{"formula": "hexagonal SrIn2", "sg": "No. 194", "xc": "r2SCAN meta-GGA", "shear modulus [GPa]": 32, "Young's modulus [GPa]": 75}
{"formula": "fluorite-type PtIn2", "xc": "the RPA on formation and cohesion (on r2SCAN's orbitals)", "remark": "from fcc In", "formation energy by the RPA [eV per atom]": -0.54}